crystal	symmetry	case	theory	result
Hf5In2B8	P-3m1	-	r²SCAN	density 10.79 g/cm³; energy above competing phases 44 meV/atom; cohesive energy 6.61 eV/atom; states at Fermi level 0.33 per eV per atom
Ag2MoO5	P-1	-	r2SCAN+U	density 5.73 g/cm³
Sc3Zr6C8	P-31m	-	r²SCAN	density 5.44 g/cm³; energy above competing phases 61 meV/atom; cohesive energy 7.13 eV/atom; states at Fermi level 0.13 per eV per atom
Mg2SnSiAs4	I-4	-	r2SCAN+rVV10	density 4.08 g/cm³; energy above competing phases 3 meV/atom; cohesive energy 3.42 eV/atom
In3RhO6	Ia-3	-	r²SCAN	density 7.22 g/cm³; energy above competing phases 11 meV/atom; cohesive energy 4.57 eV/atom
Mn4GeAs	P4mm	-	r²SCAN	density 6.51 g/cm³; energy above competing phases 6 meV/atom; cohesive energy 3.55 eV/atom; states at Fermi level 0.40 per eV per atom
Y2MnIr5B2	P4/mbm	-	r²SCAN	density 13.97 g/cm³; cohesive energy 6.70 eV/atom; states at Fermi level 0.39 per eV per atom
Ti7Tl2Ga2B8	Pm	spin-unpolarized	r²SCAN	density 6.86 g/cm³; cohesive energy 5.61 eV/atom; states at Fermi level 0.287 per eV per atom